Computed values

We ran B3LYP-D4/C-PCM with 12 explicit outer waters on [B(O2)(OH)3]²⁻ in aqueous solution (tetrahedral, singlet, ligand bound by 1 O; ligand, in any protonation state: peroxide) and found that its average B–O(ligand) bond length is 1.508 Å, its average B–OH bond length is 1.469 Å, its total number of HBs donated to the outer solvating waters is 2 and its number of hydrogen bonds donated to the solute by outer-shell water molecules is 9.

We ran B3LYP-D4/C-PCM with 12 explicit outer waters on [B(HO2)2(OH)2]− in water (tetrahedral, singlet, ligand bound by 2 O, protonated at O ×2; ligand, in any protonation state: peroxide) and found that its average B–O(ligand) bond length is 1.495 Å, its average B–OH bond length is 1.456 Å, its total number of HBs donated to the outer solvating waters is 4 and its number of hydrogen bonds donated to the solute by outer-shell water molecules is 8.